Simulation summary

When a 2D slab of W<sub>2</sub>MoS<sub>3</sub>Se<sub>3</sub> (#8) (layer number N = 1) is calculated with SevenNet-0+D3(BJ) (machine-learned potential), the cleavage energy E<sub>cl</sub> is 0.5 J m-2. We ran PBE on PtPdSi<sub>2</sub> (010) (#26) (slab thickness = 12.2 Å) and found that its surface energy per unit area is 1.9 J m-2. We ran LDA on ZrSn<sub>3</sub>S<sub>8</sub> (#12) (remark: doubtful: the gap is so narrow that the bands may be inverted) and found that its m<sub>e</sub>* is 0.48 m_e. We ran PBE on V<sub>2</sub>HfTa<sub>2</sub>C<sub>5</sub> (#44) and found that its heat of formation is -0.6 eV per atom. When Pt substituting for Pd in δ-Pd2Al3 (P-3m1) (1 in 12) is calculated with PBE, the substitutional energy is -0.6 eV. When rock-salt LaP (Fm-3m) is calculated with PBEsol, the heat of formation is -1.6 eV per atom. As measured, LaP (Fm-3m) has a formation enthalpy of -72.2 kcal/mol (NaCl type). We ran TPSS on NbW<sub>2</sub>V<sub>3</sub>C<sub>3</sub> (#146) and found that its atomic volume is 12 Å³ per atom. We ran EAM (force field) on TaW<sub>2</sub> (010) (#69) (slab thickness = 6.9 Å) and found that its surface energy per unit area is 2.4 J m-2. When ordered Hf<sub>0.25</sub>Ti<sub>0.75</sub>Si<sub>2</sub> (#38) is calculated with LDA, the density of states N(E) averaged over approximately E<sub>F</sub> ± 0.4 eV is 0.291 states/eV per atom. We ran PET-OMAD-S (machine-learned potential) on a neutral Si-on-Ti antisite (site 2 of 3) in NbTi3Si4 (Pmmm) (32-atom cell, from the pure elements) and found that its energy of formation is 1.2 eV. We ran RPBE on WZ AlAs (10-10) (slab thickness = 10.3 Å) (remark: doubtful: the k-points may have missed a band edge, or a crossing of bands) and found that its calculated energy band gap is 1.6 eV. As measured, bulk AlAs (zincblende, F-43m) has a band gap of 2.15 eV (300 K, indirect, excitonic gap, photoluminescence). We ran LDA on a neutral Hf-site vacancy in Hf<sub>3</sub>Si<sub>3</sub>N<sub>8</sub> (#146) (28-atom supercell) and found that its total spin moment per cell is 2 μ_B and its maximum atom-resolved spin moment is 0.520 μ_B. We ran PBEsol on a thin film exposing the (11-20) face of KO<sub>3</sub>Br (roughly 12 angstroms thick) and found that its unit cell dimension a is 4.395 Å, its lattice constant b is 6.493 Å, its average nearest-neighbour interatomic distance is 1.886 Å and its thickness excluding van der Waals radii is 10.77 Å. When GdVO<sub>4</sub> (#141) is calculated with r²SCAN (remark: doubtful: it includes the strain energy of another functional's geometry), the heat of formation is -3.2 eV per atom. When Sc2TaNbO8 (Cmmm) is calculated with MACE-MPA-0 (machine-learned potential), the atomic volume is 12 Å³ per atom. We ran LDA on LaScTa2O8 (C2, monoclinic) and found that its Debye temperature from elastic constants is 389.1 K. When a Bi dopant on a Sn site (site 2 of 3) in Sn<sub>3</sub>S<sub>2</sub>Se<sub>4</sub> (#156) (1-in-12 replacement) is calculated with PBE+D3(BJ), the substitutional energy is 1.0 eV. When a neutral O-site vacancy (next to 1 Ti) in ordered PbHf<sub>0.5</sub>Ti<sub>0.5</sub>O<sub>3</sub> (#99) (40-atom host supercell, chemical potentials taken from the elemental phases) is calculated with SevenNet-l3i5 (machine-learned potential), the energy of formation is 4.5 eV. We ran PBE on ordered In<sub>0.5</sub>Ga<sub>0.25</sub>Al<sub>0.25</sub>As (010) (#8) (slab thickness = 8.4 Å) and found that its EA is 4.0 eV. We ran PBEsol on a neutral Ir-site vacancy in IrCoAl<sub>4</sub> (#123) (24-atom supercell) and found that its density of states N(E) averaged over approximately E<sub>F</sub> ± 0.4 eV is 0.428 states/eV per atom. We ran PBEsol on Hf<sub>2</sub>ZrMoPb<sub>2</sub> (#71) and found that its density of states N(E) averaged over approximately E<sub>F</sub> ± 0.2 eV is 0.515 states/eV per atom, its VRH shear modulus G is 27.08 GPa and its Hill Young's modulus E<sub>H</sub> is 75.02 GPa. We ran r2SCAN+rVV10 on a 2D slab of beta-MgCl<sub>2</sub> (4L) and found that its ionisation energy is 8.4 eV. We ran HSE06@PBE on a neutral O interstitial defect in ordered Sn<sub>0.25</sub>Si<sub>0.75</sub> (#115) (32-atom supercell) and found that its calculated largest E<sub>g</sub> near the Fermi energy is 0.875 eV and its calculated ε(lowest unoccupied) − ε(highest occupied) is 0.875 eV. We ran revPBE on IrAl<sub>3</sub> (#221) and found that its density of states N(E) averaged over approximately E<sub>F</sub> ± 0.2 eV is 0.268 states/eV per atom and its average Fermi velocity is 9.083 10⁵ m/s.